DFT results

crystal & symmetry & system & theory & remark & result \\
\hline
HfO2 & P42/nmc & (100) surface, 5.3 Å film & r²SCAN & - & distance between the film's outermost nuclei 3.745 Å; shortest distance between two atoms 2.024 Å \\
δ-TiH2 & Fm-3m & (111) surface, 12.8 Å film & GGA-PBE & - & distance between the film's outermost nuclei 11.97 Å; shortest distance between two atoms 1.893 Å \\
cubic Sr$_2$CoH$_6$ & Fm-3m, No. 225 & (111) surface plane, t$_{film}$ = 17.2 Å & GGA-PBE & - & distance between the film's outermost nuclei 14.90 Å; shortest distance between two atoms 1.606 Å \\
rhombohedral NaHFCl & R3m, No. 160 & (11-20) surface plane, t$_{film}$ = 4.1 Å & GGA-PBE & - & distance between the film's outermost nuclei 2.666 Å; shortest distance between two atoms 1.031 Å \\
TiMoNH & R3m & (11-20) surface, 5.9 Å film & GGA-PBE & - & distance between the film's outermost nuclei 4.439 Å; shortest distance between two atoms 1.921 Å \\
trigonal Ca$_2$NH & P-3m1, No. 164 & (10-10) surface plane, t$_{film}$ = 15.0 Å & GGA-PBEsol & - & distance between the film's outermost nuclei 13.43 Å; shortest distance between two atoms 2.246 Å \\
CaMgH4 & P21/m & (001) surface, 12.0 Å film & GGA-PBE & - & distance between the film's outermost nuclei 11.14 Å; shortest distance between two atoms 1.881 Å \\
cubic RbBH$_4$ & F-43m, No. 216 & (001) surface plane, t$_{film}$ = 7.0 Å & GGA-PBE & - & distance between the film's outermost nuclei 4.952 Å; shortest distance between two atoms 1.231 Å \\
orthorhombic TiSiO$_4$ & Pmn2$_1$, No. 31 & (100) surface plane, t$_{film}$ = 5.6 Å & GGA-PBEsol & doubtful: a label or description may not fit the structure that was computed & distance between the film's outermost nuclei 6.693 Å \\
hexagonal MoTiC$_2$ & P-6m2, No. 187 & (11-20) surface plane, t$_{film}$ = 5.4 Å & GGA-PBEsol & doubtful: the cells may differ in a second way, such as a distortion that only some of them made, so their differences needn't come from the stated change & distance between the film's outermost nuclei 4.153 Å \\
tetragonal NbH & I4/mmm, No. 139 & (001) surface plane, t$_{film}$ = 5.9 Å & GGA-PBEsol & - & distance between the film's outermost nuclei 4.099 Å; shortest distance between two atoms 1.821 Å \\
rutile-type MgH$_2$ & - & (001) surface plane, t$_{film}$ = 18.0 Å & r²SCAN & - & distance between the film's outermost nuclei 16.69 Å; shortest distance between two atoms 1.825 Å \\